DFT results

crystal  space group  case  method  remark  result  experiment
4H-SiC  P63mc  interstitial C next to interstitial F  HSE06  the host may rearrange around C_i–F_i(0)  net spin moment (charge 0) 1 μB  -
Pt2 Sr1(100) slab  Fd3̄m, no. 227  top layer a half-occupied layer of Pt, then Sr  r2SCAN  -  outer atoms move out from slab middle (Pt) -0.24 Å  -
Gd5 O12 Ru2(100) slab  C2/m, no. 12  top layer 2 Gd, then 2 O, from the bulk band edges  r2SCAN  -  electron affinity 2.18 eV  -
β-Si3N4  P63/m  Al on Si's site next to B on Si's site  r2SCAN  -  lowest energy found relative to the nearest pair (charge -2, 3.89 Å apart) -0.08 eV  -
Ca1 Co1 F7 Sr1(010) slab  Pnma, no. 62  top layer F, then F and SrCaCoF₃, from the bulk band edges  r2SCAN+U  -  ionization potential 8.82 eV  -
calcite-type ScBO₃  -  Cl substitutional on O, under the most favorable growth conditions for the defect  r2SCAN with HSE06 band edges  further charges may be stable  formation energy with Fermi level at valence band top (charge +1) -1.29 eV; formation energy with Fermi level at valence band top (charge 0) 4.13 eV  -
Cd1 Cu2 Ge1 S2 Se2  C2, no. 5  Co substitutional on Cu  r2SCAN with HSE06 band edges  further charges may be stable  unpaired electrons (charge +1) 3; unpaired electrons (charge 0) 2  -
xenotime-type ScAsO₄  -  N substitutional on O  r2SCAN with HSE06 band edges  further charges may be stable  unpaired electrons (charge +3) 0.00; unpaired electrons (charge +2) 1; unpaired electrons (charge +1) 0.00; unpaired electrons (charge 0) 1; unpaired electrons (charge -1) 0.00  -
Ba6 O14 Ru3(0001) slab  P3, no. 143  top layer a half-occupied layer of O, then 3 Ba  r2SCAN  -  work function 2.25 eV  -
Fe1 La3 O7  Cmcm, no. 63  -  r2SCAN  -  net magnetic moment 0.27 μB per atom  -
C6 Cs2 K1 N6 Rh1(101̄) slab  P2₁/c, no. 14  top layer N, then CN and CN  r2SCAN  -  outer atoms move out from slab middle (N) -0.22 Å  -
RbKS  Pnma  Rb vacancy  r2SCAN+rVV10 with HSE06 band edges  further charges may be stable  unpaired electrons (charge 0) 1; unpaired electrons (charge -1) 0.00  -
Ba1 O4 Sr3(010) slab  Cmmm, no. 65  top layer Sr₂O₂, then BaSrO₂, from the bulk band edges  r2SCAN  -  electron affinity 0.72 eV  -
La1 O1 Sb1 Zn1  P4/nmm, no. 129  antisite La on the Zn sublattice  r2SCAN with HSE06 band edges  -  transition level above valence band (+1/0) 0.58 eV; transition level below conduction band (+1/0) 0.00 eV  -
Hf1 Ni1 Si1  Pnma, no. 62  neutral Hf vacancy, hafnium chemical potential at its upper limit  r2SCAN  -  unrelaxed formation energy 4.46 eV; change of net moment 0.0 μB  -
alpha-quartz SiO₂  -  Ga substitutional on Si  r2SCAN with HSE06 band edges  further charges may be stable  emission width at 300 K (electron capture at charge 0) 0.84 eV  -
Sc5ZrZn4  P4/mmm  (100) surface, ending in 5 Sc over ZrZn4  r2SCAN  -  work function 3.13 eV  -
h-BN  P6₃/mmc, no. 194  B vacancy, under the most favorable growth conditions for the defect  r2SCAN+rVV10 with HSE06 band edges  -  formation energy with Fermi level in mid gap 7.15 eV  -
In2 Se3  P3̄m1, no. 164  -  r2SCAN+rVV10  -  formation energy -0.65 eV per atom  In2 Se3 (SOL-A): formation enthalpy = -78 kcal/mol (298 K)
beta-Ga₂O₃  C2/m, no. 12  Cl substitutional on O complexed with a C substitutional on O  HSE06  -  transition level above valence band (+1/-1) 3.22 eV; transition level below conduction band (+1/-1) 0.96 eV  -
Hf1 N2 Zr1(0001) slab  R3̄m, no. 166  top layer a half-occupied layer of Zr, then N  r2SCAN  -  surface energy 2.84 J/m²  -
rhombohedral LaAlO₃  -  N substitutional on O complexed with a F substitutional on O  r2SCAN  -  lowest energy found relative to the nearest pair (charge 0, 3.57 Å apart) 0.09 eV; lowest energy found relative to the nearest pair (charge 0, 4.03 Å apart) 0.11 eV; lowest energy found relative to the nearest pair (charge 0, 4.56 Å apart) 0.08 eV; lowest energy found relative to the nearest pair (charge 0, 4.74 Å apart) 0.08 eV; lowest energy found relative to the nearest pair (charge 0, 4.93 Å apart) 0.09 eV; lowest energy found relative to the nearest pair (charge 0, 5.36 Å apart) 0.07 eV  -
TiCo2B4  Immm  (011) surface, ending in Ti over Co  r2SCAN  -  work function 3.54 eV  -
Ti2Se3  R-3  (0001) surface, ending in half a plane of Ti over 3 Se  r2SCAN  -  outer atoms move out from slab middle (Ti) -0.47 Å  -
As2 Ba3 Cr2 O5 Sc2(001) slab  I4/mmm, no. 139  top layer a half-occupied layer of Ba, then As and, on the other side, top layer a half-occupied layer of Ba, then 2 O  r2SCAN  -  mean surface energy 0.98 J/m²; mean tensile surface stress averaged over directions 0.4 N/m  -
Ba2(BO3)Br  P-3m1  Ba vacancy, site 2d at 1/3 2/3 0.07  r2SCAN with HSE06 band edges  further charges may be stable  zero phonon line (electron capture at charge -1) 3.39 eV; relaxation energy (electron capture at charge -1) 1.15 eV; mean phonon energy (electron capture at charge -1) 71 meV; lower bound on the Huang Rhys factor (electron capture at charge -1) 16.1; classical barrier to nonradiative capture (electron capture at charge -1) 1.09 eV; emission peak if radiative (electron capture at charge -1) 2.24 eV  -
Ti4Ge3Si  P21/m  (100) surface, ending in 2 Ti over 2 Ge  r2SCAN  -  work function 4.03 eV  -
lisiguangite (BiCuPtS₃)  -  (010) slab, top layer BiCuPtS₃, then BiCuPtS₃  r2SCAN  -  empty surface states below conduction bottom 0.19 eV; tensile surface stress averaged over directions 1.2 N/m  -
O1 S2 Y2(102̄) slab  P2₁/c, no. 14  top layer S, then Y, from the bulk band edges  HSE06  -  ionization potential 6.17 eV  -
BeGeN2  Pna21  Sb on Ge's site, in equilibrium with the phases into which the crystal would decompose  r2SCAN with HSE06 band edges  further charges may be stable  formation energy with Fermi level at valence band top (charge +1) 0.55 eV; formation energy with Fermi level at valence band top (charge 0) 4.29 eV; formation energy with Fermi level at valence band top (charge -1) 7.99 eV  -
Cr2 N1  P3̄1m, no. 162  Cu in dilute solid solution  r2SCAN  it replaces Cr; with a chemical potential of 0.0 eV for the replaced atom  heat of solution from its element 1.24 eV  -
c-In₂O₃  -  H in an interstitial position complexed with a C substitutional on O  HSE06  the host may rearrange around C_O–H_i(+3)  net spin moment (charge +3) 0 μB  -